Simulation summary

| Formula | Symmetry | Case | Functional | Remark | Result |
|---|---|---|---|---|---|
| ZnGaInO4 | P2/m | nitrogen at the oxygen position adjacent to tin at the indium position, cation-ordered cell, In site with 6 O neighbours (mean In–O 2.19 Å), O site with 1 Ga + 3 In neighbours (mean 2.15 Å), total moment 1 μB at q = +1 and 0 μB at q = 0 | HISS | the pair isn't bound at some charges; such values missed their lab check | free-to-bound emission linewidth at 0 K (electron capture in charge state +1) 0.52 eV |
| Si | - | substitutional zinc dopant adjacent to a cobalt interstitial defect, M_tot = 1 μ_B at q = 0, M_tot = 2 μ_B at q = -1 | r²SCAN | the spin is unsure; such values missed their lab check | free-to-bound emission linewidth at 0 K (electron capture in charge state 0) 0.09 eV; 0 K emission peak width (FWHM) for capture of a VBM hole by the -1 charge state 0.05 eV |